DFT results

Task: estimate the r2SCAN result for an In atom (bonded to 6 O at 2.05 to 2.32 Å) in amorphous InGaZnO4 of low density (5.53 g/cm³) (defect-free, quenched sample 3) (remark: such values missed their lab check, which had only other elements; a learned potential made the glass).
Answer: ¹¹⁵In nuclear quadrupole coupling constant (C_Q) 225 MHz and EFG asymmetry parameter η 0.73

Task: estimate the HSE06 on r2SCAN geometries result for an In atom (bonded to 6 O at 2.06 to 2.32 Å) in a-In–Ga–Zn–O with cation ratio In:Ga:Zn = 3:1:2 (melt-quench model no. 7, without defects) (remark: such values missed their lab check, which had only other elements; a learned potential made the glass; the sign means little, as η is near 1).
Answer: ¹¹⁵In nuclear quadrupole coupling constant (C_Q) 227 MHz

Q: What does LAK on r2SCAN geometries give for an In atom (bonded to 5 O; 3.51 Å from the defect) (the higher in coupling of 2 such) at interstitial H (charge +1; as a hydroxyl; nearest metals In at 2.5 Å, In at 2.7 Å, Zn at 2.7 Å, In at 2.9 Å and In at 3.1 Å) in a-In–Ga–Zn–O with cation ratio In:Ga:Zn = 10:1:1 (remark: such values missed their lab check, which had only other elements; a learned potential made the glass)?
A: The ¹¹⁵In nuclear quadrupole coupling constant (C_Q) is 178 MHz.

Q: What does LAK on r2SCAN geometries give for an In atom (bonded to 5 O; 2.99 Å from the defect) at interstitial H (charge +1; as a hydroxyl; nearest metals In at 2.6 Å, In at 2.8 Å, In at 2.9 Å, In at 3.0 Å and Ga at 3.1 Å) in amorphous In-Ga-Zn oxide (In:Ga:Zn = 2:2:1) (remark: such values missed their lab check, which had only other elements; a learned potential made the glass)?
A: The ¹¹⁵In nuclear quadrupole coupling constant (C_Q) is -331 MHz.

Q: What does r2SCAN give for an In atom (bonded to 5 O at 2.08 to 2.29 Å) in amorphous In-Ga-Zn oxide (In:Ga:Zn = 2:1:1) (defect-free, quenched sample 3) (remark: such values missed their lab check, which had only other elements; a learned potential made the glass)?
A: The ¹¹⁵In nuclear quadrupole coupling constant (C_Q) is -227 MHz and the EFG asymmetry parameter η is 0.36.

Q: What does r2SCAN give for an In atom (bonded to 5 O; to 6 O without the defect; 2.47 Å from the defect) at an O vacancy holding one H (charge +1; as H on metal; the missing O was bonded to 1 In, 1 Ga and 2 Zn; nearest metals Ga at 1.7 Å, Zn at 2.1 Å, In at 2.5 Å, Zn at 2.8 Å and Zn at 3.5 Å) in amorphous In-Ga-Zn oxide (In:Ga:Zn = 4:2:3) (remark: such values missed their lab check, which had only other elements; a learned potential made the glass; the sign means little, as η is near 1)?
A: The ¹¹⁵In nuclear quadrupole coupling constant (C_Q) is -280 MHz and the EFG asymmetry parameter η is 0.90.

Task: estimate the r2SCAN result for an In atom (with a share of the trapped electrons; neighbours O at 2.08, 2.17, 2.21 and 2.29 Å; nearest metal In at 2.82 Å; 2.67 Å from the defect) at interstitial H (charge -1; as a hydroxyl; nearest metals Zn at 2.4 Å, Ga at 2.5 Å, In at 2.7 Å, In at 2.7 Å and In at 2.7 Å) in amorphous In-Ga-Zn oxide (In:Ga:Zn = 2:1:3) (remark: such values missed their lab check, which had only other elements; a learned potential made the glass; metals trap two of the electrons, and in HSE06 such forms are almost never as stable as charge +1; includes a lasting rearrangement of the glass).
Answer: ¹¹⁵In nuclear quadrupole coupling constant (C_Q) -224 MHz and EFG asymmetry parameter η 0.88

Q: What does r2SCAN give for an In atom (bonded to 6 O; 3.37 Å from the defect) at interstitial H (charge +1; as a hydroxyl; nearest metals In at 2.3 Å, In at 2.5 Å, In at 2.6 Å, Ga at 2.6 Å and In at 3.2 Å) in a-In–Ga–Zn–O with cation ratio In:Ga:Zn = 5:1:3 (remark: such values missed their lab check, which had only other elements; a learned potential made the glass)?
A: The ¹¹⁵In nuclear quadrupole coupling constant (C_Q) is 163 MHz and the EFG asymmetry parameter η is 0.40.

Q: What does r2SCAN with semicore states give for an In atom (bonded to 6 O at 2.09 to 2.52 Å) in amorphous InZnO_x (In/Zn = 2/1) (melt-quench model no. 1, without defects) (remark: such values missed their lab check, which had only other elements; a learned potential made the glass)?
A: The ¹¹⁵In nuclear quadrupole coupling constant (C_Q) is 282 MHz.

Task: estimate the LAK on r2SCAN geometries result for an In atom (bonded to 6 O; 3.38 Å from the defect) at an O vacancy holding two H (charge +2; as one H on metal and a hydroxyl; the missing O was bonded to 2 In, 1 Ga and 1 Zn; nearest metals Zn at 2.0 Å, Ga at 2.1 Å, In at 2.5 Å, In at 2.9 Å and Ga at 3.2 Å) in amorphous In-Ga-Zn oxide (In:Ga:Zn = 1:2:1) (remark: such values missed their lab check, which had only other elements; a learned potential made the glass; the sign means little, as η is near 1).
Answer: ¹¹⁵In nuclear quadrupole coupling constant (C_Q) -153 MHz

Q: What does r2SCAN give for an In atom (bonded to 6 O at 2.12 to 2.39 Å) in amorphous In-Ga-Zn oxide (In:Ga:Zn = 4:1:1) (defect-free, quenched sample 4) (remark: such values missed their lab check, which had only other elements; a learned potential made the glass)?
A: The ¹¹⁵In nuclear quadrupole coupling constant (C_Q) is 221 MHz and the EFG asymmetry parameter η is 0.54.

Task: estimate the r2SCAN result for an In atom (bonded to 5 O; 3.52 Å from the defect) at an O vacancy (charge 0; the missing O was bonded to 1 In and 2 Zn; nearest metals In at 1.7 Å, Zn at 1.7 Å, Zn at 2.6 Å, In at 3.5 Å and In at 3.6 Å) in amorphous In-Zn oxide (In:Zn = 5:1) (remark: such values missed their lab check, which had only other elements; a learned potential made the glass).
Answer: ¹¹⁵In nuclear quadrupole coupling constant (C_Q) 196 MHz and EFG asymmetry parameter η 0.87